{"compound": "tetragonal MgNaAs", "space_group": "P4/nmm, no. 129", "system": "-2.25% biaxial (001) strain at constant perpendicular cell length", "method": "DFT (PBEsol)", "lowest optical phonon at the zone centre (negative if imaginary) [cm⁻¹]": 99.89}
{"compound": "orthorhombic Ni₃FeSi₈", "space_group": "Cmmm, no. 65", "method": "PET-OMat-S (machine-learned potential)", "lowest optical phonon at the zone centre (negative if imaginary) [cm⁻¹]": 72.15}
{"compound": "tetragonal MoCaBa₂O₆", "space_group": "I4/m, no. 87", "method": "DFT (PBEsol)", "lowest optical phonon at the zone centre (negative if imaginary) [cm⁻¹]": 42.82, "mean electronic relative permittivity": 4.901, "long-wavelength refractive index (mean over directions)": 2.214, "birefringence (extraordinary less ordinary index)": 0.015}
{"compound": "TiSiO4", "space_group": "Cmmm", "system": "-2.25% biaxial strain in the (010) plane", "method": "PET-OMat-S (machine-learned potential)", "lowest optical phonon at the zone centre (negative if imaginary) [cm⁻¹]": 136.9}
{"compound": "θ-tantalum nitride", "space_group": "P-6m2, no. 187", "system": "+1.2% [0001] uniaxial strain", "method": "DFT (PBE)", "lowest optical phonon at the zone centre (negative if imaginary) [cm⁻¹]": 501.0}
{"compound": "β-nickel monoaluminide", "system": "(111) in-plane biaxial strain of -0.8%", "method": "EAM (force field)", "lowest optical phonon at the zone centre (negative if imaginary) [cm⁻¹]": 319.9}
{"compound": "orthorhombic Ga₃PAsSb", "space_group": "Imm2, no. 44", "system": "lattice parameters set to In₃PAsSb values", "method": "PET-OMat-S (machine-learned potential)", "lowest optical phonon at the zone centre (negative if imaginary) [cm⁻¹]": 62.72}
{"compound": "orthorhombic Al₂PAs", "space_group": "Pmn2₁, no. 31", "system": "(001) in-plane biaxial strain of -0.8%", "method": "DFT (PBEsol)", "lowest optical phonon at the zone centre (negative if imaginary) [cm⁻¹]": 70.30, "mean electronic relative permittivity": 8.972, "long-wavelength refractive index (mean over directions)": 2.995}
{"compound": "InGaAl2S6", "space_group": "R3", "method": "MACE-MPA-0+D3(BJ) (machine-learned potential)", "lowest optical phonon at the zone centre (negative if imaginary) [cm⁻¹]": 85.01}
{"compound": "monoclinic Ti₂ZrHfSi₄", "space_group": "Pm, no. 6", "method": "PET-OMAD-S (machine-learned potential)", "lowest optical phonon at the zone centre (negative if imaginary) [cm⁻¹]": 125.7}
{"compound": "tetragonal AlCoRuTa", "space_group": "P4mm, no. 99", "system": "at 6 GPa", "method": "r2SCAN meta-GGA", "lowest optical phonon at the zone centre (negative if imaginary) [cm⁻¹]": 151.0}
{"compound": "trigonal WSiC₂", "space_group": "P3m1, no. 156", "method": "PET-MAD-S 1.6 (machine-learned potential)", "lowest optical phonon at the zone centre (negative if imaginary) [cm⁻¹]": 55.78}